Calculated properties

## amorphous form of InGaZnO4, In atom (neighbours O at 2.06, 2.07, 2.16, 2.22 and 2.25 Å; nearest metal In at 3.15 Å; 4.41 Å from the defect) at an O vacancy (charge +1; the missing O was bonded to 1 In, 1 Ga and 1 Zn; nearest metals Ga at 1.7 Å, Zn at 2.1 Å, In at 2.2 Å, Zn at 2.8 Å and Zn at 3.0 Å)
DFT (r2SCAN) results
remark: a learned potential made the glass; this form is never the stable one in HSE06
site-projected s spin magnetisation (PAW sphere): 0.002 electrons
on-site p spin magnetisation within the PAW radius: 0.001 electrons
spin-up minus spin-down d occupation in the atom's PAW sphere: 0.001 electrons

## amorphous gallium zinc oxide with an atomic Ga:Zn ratio of 2:1, Ga atom (neighbours O at 1.85, 1.88, 1.89 and 1.96 Å; H at 1.88 and 2.13 Å; nearest metal Ga at 2.98 Å; 1.88 Å from the defect) at an O vacancy holding two H (charge +1; as two H on metals; the missing O was bonded to 2 Ga and 1 Zn; nearest metals Zn at 1.8 Å, Ga at 1.9 Å, Ga at 2.2 Å, Ga at 3.0 Å and Ga at 3.3 Å)
LAK on r2SCAN geometries results
remark: a learned potential made the glass; the structure isn't a minimum in HSE06; this form is never the stable one in HSE06
site-projected s spin magnetisation (PAW sphere): -0.002 electrons
on-site p spin magnetisation within the PAW radius: 0.002 electrons
spin-up minus spin-down d occupation in the atom's PAW sphere: 0.012 electrons